According to r2SCAN, tetragonal La8Ge5Si in I-4 (remark: metallic, and in good metals electrons carry most of the heat) has a Pugh ratio (K/G) of 1.70, a longitudinal speed of sound of 3.91 km/s, a transverse elastic wave velocity v_t of 2.25 km/s, a Debye velocity of 2.49 km/s, a Debye temperature θ_D of 240 K and a minimum lattice thermal conductivity of 0.49 W/m·K.
At the r²SCAN+rVV10 level, trigonal ZrSeS in P3m1 shows a Pugh ratio (K/G) of 1.46, a longitudinal speed of sound of 3.85 km/s, a transverse elastic wave velocity v_t of 2.30 km/s, a Debye velocity of 2.55 km/s, a Debye temperature θ_D of 262 K and a minimum lattice thermal conductivity of 0.56 W/m·K.
According to r²SCAN+rVV10, monoclinic CsKVS3 in C2/m has a Pugh ratio (K/G) of 2.34, a longitudinal speed of sound of 3.41 km/s, a transverse elastic wave velocity v_t of 1.78 km/s, a Debye velocity of 1.99 km/s, a Debye temperature θ_D of 191 K and a minimum lattice thermal conductivity of 0.40 W/m·K.
At the r2SCAN level, tetragonal VPd6Sn in P4/mmm (remark: metallic, and in good metals electrons carry most of the heat) shows a Pugh ratio (K/G) of 2.50, a longitudinal speed of sound of 4.94 km/s, a transverse elastic wave velocity v_t of 2.52 km/s, a Debye velocity of 2.82 km/s, a Debye temperature θ_D of 339 K and a minimum lattice thermal conductivity of 0.90 W/m·K.
At the r2SCAN level, tetragonal CoNi3 in P4/mmm (remark: metallic, and in good metals electrons carry most of the heat) shows a Pugh ratio (K/G) of 2.17, a longitudinal speed of sound of 6.22 km/s, a transverse elastic wave velocity v_t of 3.32 km/s, a Debye velocity of 3.71 km/s, a Debye temperature θ_D of 504 K and a minimum lattice thermal conductivity of 1.5 W/m·K.
According to r2SCAN, SrCu6P2 in P4/mmm (remark: metallic, and in good metals electrons carry most of the heat) has a Pugh ratio (K/G) of 2.41, a longitudinal speed of sound of 4.47 km/s, a transverse elastic wave velocity v_t of 2.31 km/s, a Debye velocity of 2.59 km/s, a Debye temperature θ_D of 311 K and a minimum lattice thermal conductivity of 0.83 W/m·K.
At the r²SCAN+rVV10 level, triclinic C13H16Ru in P-1 shows a Pugh ratio (K/G) of 1.97, a longitudinal speed of sound of 3.46 km/s, a transverse elastic wave velocity v_t of 1.91 km/s, a Debye velocity of 2.12 km/s, a Debye temperature θ_D of 314 K and a minimum lattice thermal conductivity of 1.0 W/m·K.
At the r2SCAN level, CaPd4Ge2 in P42/mnm (remark: metallic, and in good metals electrons carry most of the heat) shows a Pugh ratio (K/G) of 3.31, a longitudinal speed of sound of 4.64 km/s, a transverse elastic wave velocity v_t of 2.15 km/s, a Debye velocity of 2.42 km/s, a Debye temperature θ_D of 280 K and a minimum lattice thermal conductivity of 0.75 W/m·K.
According to r2SCAN, orthorhombic SrAuIn in Pnma (remark: metallic, and in good metals electrons carry most of the heat) has a Pugh ratio (K/G) of 2.64, a longitudinal speed of sound of 3.14 km/s, a transverse elastic wave velocity v_t of 1.58 km/s, a Debye velocity of 1.77 km/s, a Debye temperature θ_D of 177 K and a minimum lattice thermal conductivity of 0.40 W/m·K.
According to r2SCAN, Sr5Ag2Sn in I4/mcm (remark: metallic, and in good metals electrons carry most of the heat) has a Pugh ratio (K/G) of 1.95, a longitudinal speed of sound of 3.19 km/s, a transverse elastic wave velocity v_t of 1.76 km/s, a Debye velocity of 1.96 km/s, a Debye temperature θ_D of 177 K and a minimum lattice thermal conductivity of 0.34 W/m·K.
According to r2SCAN, Mg5Cu4Ag in P4/mmm (remark: metallic, and in good metals electrons carry most of the heat) has a Pugh ratio (K/G) of 1.94, a longitudinal speed of sound of 5.00 km/s, a transverse elastic wave velocity v_t of 2.77 km/s, a Debye velocity of 3.08 km/s, a Debye temperature θ_D of 366 K and a minimum lattice thermal conductivity of 0.93 W/m·K.
At the r2SCAN level, ZnCo2Te4 in Fd-3m shows a Pugh ratio (K/G) of 1.99, a longitudinal speed of sound of 4.11 km/s, a transverse elastic wave velocity v_t of 2.25 km/s, a Debye velocity of 2.51 km/s, a Debye temperature θ_D of 263 K and a minimum lattice thermal conductivity of 0.59 W/m·K.
At the r²SCAN+rVV10 level, orthorhombic Sr2SnS3 in Immm shows a Pugh ratio (K/G) of 1.78, a longitudinal speed of sound of 4.91 km/s, a transverse elastic wave velocity v_t of 2.78 km/s, a Debye velocity of 3.09 km/s, a Debye temperature θ_D of 309 K and a minimum lattice thermal conductivity of 0.66 W/m·K.
At the r²SCAN+rVV10 level, CaBr2·4H2O in P-1 shows a Pugh ratio (K/G) of 2.11, a longitudinal speed of sound of 4.10 km/s, a transverse elastic wave velocity v_t of 2.21 km/s, a Debye velocity of 2.47 km/s, a Debye temperature θ_D of 327 K and a minimum lattice thermal conductivity of 0.94 W/m·K.
According to r²SCAN+rVV10, triclinic C10H24Mn2O14 in P-1 has a Pugh ratio (K/G) of 2.20, a longitudinal speed of sound of 4.73 km/s, a transverse elastic wave velocity v_t of 2.52 km/s, a Debye velocity of 2.81 km/s, a Debye temperature θ_D of 409 K and a minimum lattice thermal conductivity of 1.3 W/m·K.
At the r²SCAN+rVV10 level, monoclinic ScTe5 in Cm (remark: metallic, and in good metals electrons carry most of the heat) shows a Pugh ratio (K/G) of 1.72, a longitudinal speed of sound of 2.96 km/s, a transverse elastic wave velocity v_t of 1.69 km/s, a Debye velocity of 1.88 km/s, a Debye temperature θ_D of 180 K and a minimum lattice thermal conductivity of 0.36 W/m·K.
According to r2SCAN, TbAl3(BO3)4 in R32 has a Pugh ratio (K/G) of 2.28, a longitudinal speed of sound of 8.64 km/s, a transverse elastic wave velocity v_t of 4.55 km/s, a Debye velocity of 5.08 km/s, a Debye temperature θ_D of 727 K and a minimum lattice thermal conductivity of 2.3 W/m·K.
At the r2SCAN level, tetragonal MnAu5Al in P4/mmm (remark: metallic, and in good metals electrons carry most of the heat) shows a Pugh ratio (K/G) of 4.49, a longitudinal speed of sound of 3.42 km/s, a transverse elastic wave velocity v_t of 1.42 km/s, a Debye velocity of 1.60 km/s, a Debye temperature θ_D of 183 K and a minimum lattice thermal conductivity of 0.51 W/m·K.
At the r2SCAN level, tetragonal Cu2InAlS4 in I-4 shows a Pugh ratio (K/G) of 2.54, a longitudinal speed of sound of 5.41 km/s, a transverse elastic wave velocity v_t of 2.75 km/s, a Debye velocity of 3.08 km/s, a Debye temperature θ_D of 340 K and a minimum lattice thermal conductivity of 0.83 W/m·K.
According to r2SCAN, tetragonal Ag3Au4Al in P4/mmm (remark: metallic, and in good metals electrons carry most of the heat) has a Pugh ratio (K/G) of 4.77, a longitudinal speed of sound of 3.43 km/s, a transverse elastic wave velocity v_t of 1.39 km/s, a Debye velocity of 1.58 km/s, a Debye temperature θ_D of 182 K and a minimum lattice thermal conductivity of 0.52 W/m·K.
According to r²SCAN+rVV10, Ba2HfZrS6 in Fm-3m has a Pugh ratio (K/G) of 1.77, a longitudinal speed of sound of 5.41 km/s, a transverse elastic wave velocity v_t of 3.07 km/s, a Debye velocity of 3.41 km/s, a Debye temperature θ_D of 348 K and a minimum lattice thermal conductivity of 0.75 W/m·K.
According to r2SCAN, orthorhombic Er2ZrS5 in Pnma has a Pugh ratio (K/G) of 1.88, a longitudinal speed of sound of 5.12 km/s, a transverse elastic wave velocity v_t of 2.85 km/s, a Debye velocity of 3.18 km/s, a Debye temperature θ_D of 349 K and a minimum lattice thermal conductivity of 0.82 W/m·K.
According to r2SCAN, rhombohedral Mg4Rh2PtAu in R-3m (remark: metallic, and in good metals electrons carry most of the heat) has a Pugh ratio (K/G) of 1.88, a longitudinal speed of sound of 4.76 km/s, a transverse elastic wave velocity v_t of 2.66 km/s, a Debye velocity of 2.96 km/s, a Debye temperature θ_D of 355 K and a minimum lattice thermal conductivity of 0.91 W/m·K.
According to r2SCAN, rhombohedral CuNi3S8 in R-3 (remark: metallic, and in good metals electrons carry most of the heat) has a Pugh ratio (K/G) of 1.48, a longitudinal speed of sound of 6.28 km/s, a transverse elastic wave velocity v_t of 3.75 km/s, a Debye velocity of 4.15 km/s, a Debye temperature θ_D of 496 K and a minimum lattice thermal conductivity of 1.2 W/m·K.